Simulation summary

Mn substituting for V in V2AlF9 (P-3m1) (1 in 6) was studied in BEEF-vdW, where its total spin magnetic moment of the cell equals 14 μB and its highest spin moment of any atom equals 4.452 μB.

Within MVS, Ge substituting for P (GeP) (site 2 of 2) in BaH<sub>2</sub>SiP<sub>4</sub>O<sub>14</sub> (P-1) (1 out of 8) is found to have a total spin magnetic moment of the cell of 1.003 μB and a highest spin moment of any atom of 0.705 μB.

Within DFT (PBEsol), N substituting for S (NS) in chalcopyrite silver gallium disulfide (I-42d) (1 out of 16) (remark: doubtful) is found to have a total spin magnetic moment of the cell of 0.220 μB and a highest spin moment of any atom of 0.042 μB.

Within r2SCAN+rVV10, Re substituting for In (ReIn) (site 1 of 2) in epsilon-indium(II) selenide (P-6m2) (25% Re-doped) (remark: doubtful) is found to have a total spin magnetic moment of the cell of 0.340 μB and a highest spin moment of any atom of 0.256 μB.

Within BEEF-vdW, Na substituting for Mg (NaMg) in MgBrAt (C2/m) (1 out of 12) (remark: doubtful: the moment doesn't fit the electron count, so bands are partly filled on this k-mesh) is found to have a total spin magnetic moment of the cell of 0.617 μB and a highest spin moment of any atom of 0.074 μB.

Within r2SCAN+D3(BJ)-ATM, a neutral In vacancy in YInSe3 (P3m1) (35-atom cell) (remark: doubtful) is found to have a total spin magnetic moment of the cell of 0.250 μB and a highest spin moment of any atom of 0.085 μB.

Within optPBE-vdW, Sn substituting for Ta (SnTa) in M-yttrium orthotantalate (1 out of 4) is found to have a total spin magnetic moment of the cell of 0.999 μB and a highest spin moment of any atom of 0.205 μB.

Within AM05, neutral interstitial Li (Li<sub>i</sub>) in TlHgInCl<sub>6</sub> (P312) (supercell of 27 atoms) (remark: doubtful: the moment doesn't fit the electron count, so bands are partly filled on this k-mesh) is found to have a total spin magnetic moment of the cell of 0.750 μB and a highest spin moment of any atom of 0.097 μB.

W substituting for Zr (WZr) in monoclinic zirconium(IV) oxide (1 out of 8) was studied in HLE16, where its total spin magnetic moment of the cell equals 2.001 μB.

Ba substituting for K (BaK) in K<sub>2</sub>NaAlP<sub>2</sub> (Ibam) (1 out of 8) was studied in r2SCAN meta-GGA (remark: doubtful: the moment doesn't fit the electron count, so bands are partly filled on this k-mesh), where its total spin magnetic moment of the cell equals 0.864 μB and its highest spin moment of any atom equals 0.128 μB.

Within HSE06+SOC, Gd substituting for Ba (GdBa) in NiAs-type baria (1 out of 18) is found to have a total spin magnetic moment of the cell of 5.952 μB, a highest spin moment of any atom of 6.785 μB and a largest magnitude of the atomic orbital moment μ<sub>L</sub> of 0.011 μB.

Within r2SCAN+rVV10, Cl substituting for O (ClO) (site 2 of 3) in La<sub>2</sub>WO<sub>6</sub> (P2<sub>1</sub>/c) (8.33% Cl-doped) is found to have a total spin magnetic moment of the cell of 1 μB.

Within DFT (PBEsol), Co substituting for Fe (CoFe) in Rb<sub>3</sub>FeO<sub>3</sub> (C2/m) (1 out of 6) is found to have a total spin magnetic moment of the cell of 1 μB and a highest spin moment of any atom of 3.460 μB.

Within HSE06 hybrid DFT, Al substituting for V in MgV2O4 (I41/amd) (1 in 8) is found to have a total spin magnetic moment of the cell of 2 μB and a highest spin moment of any atom of 1.632 μB.

Within r2SCAN meta-GGA, a neutral K vacancy defect (VK) in K<sub>2</sub>NaI<sub>3</sub> (Immm) (supercell of 30 atoms) is found to have a total spin magnetic moment of the cell of 0.916 μB and a highest spin moment of any atom of 0.109 μB.

Within r2SCAN-L, Li substituting for Cd in Mg2CdZn2O5 (I-4m2) (1 in 5) (remark: doubtful: the moment doesn't fit the electron count, so bands are partly filled on this k-mesh) is found to have a total spin magnetic moment of the cell of 0.553 μB and a highest spin moment of any atom of 0.059 μB.